Computed values

BeZnO2 (I-42d)
functional: GGA-PBEsol
a-axis length: 4.257 Å
length of lattice vector c: 7.947 Å
ρ_calc: 4.908 g/cm3
mean nearest-neighbour (NN) spacing: 1.738 Å

ordered Ba0.5Sr0.5O10 (P422), -2% uniaxial strain along [110]
functional: PBE+D3(BJ)
avg. transverse strain ε_T: 0.718 %